Simulation summary

FeSe [Fm-3m] by DFT (LDA) (remark: not the ground state; doubtful: it includes the strain energy of another functional's geometry) -> E_f 0.14 eV atom⁻¹; vs experiment: FeSe (P4/nmm): formation enthalpy -69 kJ/mol (298 K)
Zn2MgO3 [#156] by MACE-MPA-0 (machine-learned potential) -> cell volume per atom 12.3 Å³ per atom
BaSrHf2O6 [P42/mcm] by MACE-MPA-0 (machine-learned potential) -> cell volume per atom 14.5 Å³ per atom
Na4AgCl5 [Immm], -1.5% uniaxial strain along [010] by HSE06@PBE -> calculated direct band gap 4.609 eV
Fe11MoTb [#44] by DFT-PBE -> E_f -0.01 eV atom⁻¹
Ga2PtLu [#123] by PET-OMat-S (machine-learned potential) -> bulk modulus B0 100 GPa
AgCuIn4 [I422], +1% uniaxial strain along [001] by DFT-PBEsol (remark: without LO-TO splitting) -> highest optical phonon frequency at Γ 184 cm⁻¹
Bi2AlGa [#115] by r²SCAN+rVV10 -> cell volume per atom 31.7 Å³ per atom
SnNbSe4, two-dimensional crystal by DFT-PBEsol -> density of states N(E) averaged over approximately EF ± 0.2 eV 0.438 states/eV per atom
SnSi3CGe3 [#8] by HSE06@PBE (remark: doubtful: the step to a band edge, which was taken from another method's bands, may not hold here) -> calculated direct band gap 0.502 eV
GaB2P3 [#119] by PET-OMAD-S (machine-learned potential) (remark: without LO-TO splitting) -> highest optical phonon frequency at Γ 721 cm⁻¹
PbBaTeSe [#160], -0.5% uniaxial strain along [0001] by DFT-PBE -> mean strain normal to the load axis 0.176 %